Experiment gives Zr3N4 (cubic (c-Zr3N4), I-43d) a density of 7.15 g/cm³. We ran r²SCAN on Zr3N4 (zirconium nitride) (C2/m) and found that its density is 5.75 g/cc, its energy relative to competing phases is 13 meV atom⁻¹ and its atomisation energy per atom is 6.97 eV per atom.
When Cu5V2O10 (copper vanadium oxide) (P-3m1) is calculated with r2SCAN+U, the elastic shear modulus is 16 GPa and the E is 45 GPa.
When BaMgSn2Se6 (barium magnesium tin selenide) (P-62m) is calculated with r²SCAN, the volume per atom is 30.5 A^3/atom.
When YAuF6 (yttrium gold fluoride) (P42_12) is calculated with r²SCAN, the net magnetic moment μ is 0.00 μ_B/atom.
We ran r2SCAN+rVV10 on HfTi2Nb6WSe16 (P-6m2) and found that its maximum on-site magnetic moment is 0.71 Bohr magnetons, its saturation magnetization is 0.00 T and its magnitude of the spin polarization at the Fermi level is 0.00 %.
We ran r²SCAN on Mg8VO9 (magnesium vanadium oxide) (P-3m1) and found that its spin-spiral stabilization energy relative to the most stable collinear configuration is 3.3 meV per magnetic atom, its spin rotation per unit length along the spiral propagation direction is 808 ° per nm, its real-space periodicity of the spiral magnetic order is 4 angstrom and its deviation from collinearity of the nearest mutually rotated spins in the spin spiral is 60 degrees.
We ran r²SCAN on YAl2ThO5N (Pmc2_1) and found that its density is 7.30 g/cc, its energy relative to competing phases is 108 meV atom⁻¹ and its atomisation energy per atom is 6.92 eV per atom.
We ran r²SCAN on the Co-Ni compound Co3Ni (Pm-3n) and found that its elastic shear modulus is 45 GPa and its E is 125 GPa.
We ran r²SCAN on Ta2RuAu (Fm-3m) and found that its formation energy is 0.09 eV per atom.
We ran an optimally tuned hybrid (PBE-based) on CsCuHfS3 (Cmcm) and found that its tuned short-range exact-exchange mixing parameter is 27.9 % and its second central moment of the Wannier function used in the tuning procedure is 2.70 Å².
In experiments on Cu2MnAl (Fm-3m), the saturation moment per atom is 1.03 μB (L2_1). We ran r²SCAN on Cu2MnAl Heusler alloy (Fm-3m) and found that its net magnetic moment μ is 0.94 μ_B/atom.
We ran r²SCAN on Sr2LaAlO5 (strontium lanthanum aluminum oxide) (P2_1/c) and found that its net magnetic moment μ is 0.00 μ_B/atom.